We ran RPBE on a perfect crystal of L12 Al3Sc (smallest cell, too small to slip, elongated along the normal to (210) at 0 K without lateral cell relaxation or shear, tensile stress counted positive) and found that its normal stress σ at a strain of 0% is 0.0 GPa, its normal stress σ at a strain of 3% is 4.3 GPa, its normal stress σ at a strain of 6% is 7.6 GPa, its normal stress σ at a strain of 9% is 9.6 GPa, its normal stress σ at a strain of 12% is 11.0 GPa and its normal stress σ at a strain of 15% is 12.2 GPa.
We ran DFT-r2SCAN on the Σ3 (111)[1-10] symmetric tilt grain boundary in fcc Au (pulled along its normal at 0 K with the lateral lattice held, 12-site bicrystal 2.9 Å across at its narrowest with boundaries 14 Å apart, 450 eV cutoff, strain counted from the clean bicrystal's length, tension positive) (remark: not fully relaxed; a rearranged structure's, as it has already given way in part) and found that its normal stress σ at a strain of 21% is 8.1 GPa.
When a perfect crystal of hcp Ru (smallest cell, too small to slip, elongated along the normal to (303̄1) at 0 K without lateral cell relaxation or shear, tensile stress counted positive) is calculated with RPBE, the normal stress σ at a strain of 0% is 0.0 GPa, the normal stress σ at a strain of 3% is 14.3 GPa, the normal stress σ at a strain of 6% is 25.1 GPa, the normal stress σ at a strain of 9% is 32.9 GPa, the normal stress σ at a strain of 12% is 38.2 GPa and the normal stress σ at a strain of 15% is 41.6 GPa.
When Al substituting for Cu at the Σ5 (210)[001] symmetric tilt grain boundary in fcc Cu (one Al atom per 0.14 nm² of boundary, pulled along its normal at 0 K with the lateral lattice held, 30-site bicrystal 3.6 Å across at its narrowest with boundaries 12 Å apart, strain counted from the clean bicrystal's length, tension positive) is calculated with DFT-PBEsol, the normal stress σ at a strain of 0% is -3.4 GPa, the normal stress σ at a strain of 3% is 2.7 GPa, the normal stress σ at a strain of 6% is 8.1 GPa, the normal stress σ at a strain of 9% is 12.3 GPa, the normal stress σ at a strain of 12% is 15.5 GPa and the normal stress σ at a strain of 15% is 17.9 GPa.
We ran DFT-r2SCAN on a perfect crystal of CsCl-type RhAl (smallest cell, too small to slip, elongated along the normal to (111) at 0 K without lateral cell relaxation or shear, tensile stress counted positive) and found that its normal stress σ at a strain of 30% is 31.0 GPa, its normal stress σ at a strain of 33% is 30.5 GPa and its normal stress σ at a strain of 36% is 30.0 GPa.
When a perfect crystal of fluorite NiSi2 (smallest cell, too small to slip, elongated along the normal to (111) at 0 K without lateral cell relaxation or shear, tensile stress counted positive) is calculated with DFT-PBEsol, the normal stress σ at a strain of 48% is 29.7 GPa.
We ran DFT-r2SCAN on Ga replacing Al at the Σ7 (321)[1̄11] symmetrical tilt grain boundary in face-centred cubic Al (1 Ga atom per 0.30 nm² of GB, loaded normal to the GB at 0 K, lateral dimensions fixed, 52-site bicrystal, minimum width 4.9 Å, GB spacing 14 Å, strain relative to the clean bicrystal length, tension positive) and found that its normal stress σ at a strain of 18% is 8.9 GPa, its normal stress σ at a strain of 18.75% is 9.1 GPa, its normal stress σ at a strain of 19.5% is 6.5 GPa, its normal stress σ at a strain of 21% is 6.8 GPa and its normal stress σ at a strain of 24% is 7.7 GPa.